{"formula": "GaN", "case": "(Va_Ga–Zn_Ga) defect complex, net spin 2 μB at charge -2 and 1 μB at charge -3, in a metastable form at charge -3", "xc": "HISS", "remark": "the pair isn't bound at some charges; from an extrapolated curve; such barriers missed their lab check, and real ones can be far lower", "classical barrier for hole capture at charge state -3 (configuration-coordinate diagram) [eV]": 1.60}
{"formula": "θ-Al2O3", "sg": "C2/m", "case": "N on O's site, on the O site with 3 Al neighbours at a mean 1.79 Å, net spin 0 μB at charge +1 and 1 μB at charge 0", "xc": "HISS", "remark": "a lower electronic state was found; such barriers missed their lab check, and real ones can be far lower", "classical barrier for hole capture at charge state 0 (configuration-coordinate diagram) [eV]": 0.11}
{"formula": "zinc blende Si0.5Ge0.5", "case": "point defect Au_Si, an ordered alloy, net spin 0 μB at charge -1 and 1 μB at charge -2", "xc": "hybrid DFT (HSE06)", "remark": "the spin is unsure; the same atoms are lower as another defect; such barriers missed their lab check, and real ones can be far lower", "height of the crossing point above the initial-state minimum in the configuration coordinate diagram, electron capture at q = -1 [eV]": 0.00, "Marcus activation energy for electron capture by the defect in charge state -1 [eV]": 0.00, "ΔE_b for h⁺ capture (Marcus), initial charge state -2 [eV]": 1.87}
{"formula": "cubic diamond (C)", "case": "(H_i–Va_C) defect complex, net spin 0 μB at charge +1 and 1 μB at charge 0", "xc": "DFT (r2SCAN)", "remark": "may be a broken-symmetry spin state; such barriers missed their lab check, and real ones can be far lower", "classical barrier for hole capture at charge state 0 (configuration-coordinate diagram) [eV]": 0.03, "ΔE_b for h⁺ capture (Marcus), initial charge state 0 [eV]": 0.02}
{"formula": "anatase TiO2", "case": "point defect N_O, net spin 1 μB at charge 0 and 0 μB at charge -1", "xc": "HISS", "remark": "one charge is never the lowest (negative U); such barriers missed their lab check, and real ones can be far lower", "height of the crossing point above the initial-state minimum in the configuration coordinate diagram, electron capture at q = 0 [eV]": 0.12, "Marcus activation energy for electron capture by the defect in charge state 0 [eV]": 0.12}
{"formula": "diamond-cubic Ge", "sg": "Fd-3m", "case": "P on Ge's site next to P on Ge's site, net spin 0 μB at charge +2 and 1 μB at charge +1", "xc": "HISS", "remark": "the pair isn't bound at some charges; such barriers missed their lab check, and real ones can be far lower", "classical barrier for hole capture at charge state +1 (configuration-coordinate diagram) [eV]": 0.03}
{"formula": "InP", "case": "point defect As_In, net spin 0 μB at charge +2 and 1 μB at charge +1", "xc": "hybrid DFT (HSE06)", "remark": "from an extrapolated curve; such barriers missed their lab check, and real ones can be far lower", "height of the crossing point above the initial-state minimum in the configuration coordinate diagram, electron capture at q = +2 [eV]": 0.22}
{"formula": "HfO2", "sg": "Pca2_1", "case": "point defect Sr_Hf, net spin 2 μB at charge +2 and 1 μB at charge +1, in a metastable form at charge +1", "xc": "DD-r²SCAN", "remark": "the same atoms are lower as another defect; from an extrapolated curve; such barriers missed their lab check, and real ones can be far lower", "classical barrier for hole capture at charge state +1 (configuration-coordinate diagram) [eV]": 0.01, "ΔE_b for h⁺ capture (Marcus), initial charge state +1 [eV]": 0.02}
{"formula": "GaP", "case": "point defect Pt_Ga, net spin 2 μB at charge +1 and 3 μB at charge 0", "xc": "HISS", "remark": "the spin is unsure; from an extrapolated curve; such barriers missed their lab check, and real ones can be far lower", "classical barrier for hole capture at charge state 0 (configuration-coordinate diagram) [eV]": 0.06}
{"formula": "sinoite (Si2N2O)", "case": "point defect Fe_Si, net spin 4 μB at charge 0 and 5 μB at charge -1", "xc": "DD-r²SCAN", "remark": "from an extrapolated curve; such barriers missed their lab check, and real ones can be far lower", "classical barrier for hole capture at charge state -1 (configuration-coordinate diagram) [eV]": 0.26}
{"formula": "alpha-quartz SiO2", "case": "(Cu_i–C_O) defect complex, net spin 1 μB at charge 0 and 0 μB at charge -1, in a metastable form at charge -1", "xc": "hybrid DFT (HSE06)", "remark": "such barriers missed their lab check, and real ones can be far lower", "height of the crossing point above the initial-state minimum in the configuration coordinate diagram, electron capture at q = 0 [eV]": 0.45, "Marcus activation energy for electron capture by the defect in charge state 0 [eV]": 0.37}
{"formula": "argutite (GeO2)", "case": "point defect Fe_Ge, net spin 4 μB at charge 0 and 5 μB at charge -1, in a metastable form at charge 0", "xc": "HISS", "remark": "such barriers missed their lab check, and real ones can be far lower", "height of the crossing point above the initial-state minimum in the configuration coordinate diagram, electron capture at q = 0 [eV]": 1.08, "Marcus activation energy for electron capture by the defect in charge state 0 [eV]": 1.64, "classical barrier for hole capture at charge state -1 (configuration-coordinate diagram) [eV]": 0.01, "ΔE_b for h⁺ capture (Marcus), initial charge state -1 [eV]": 0.00}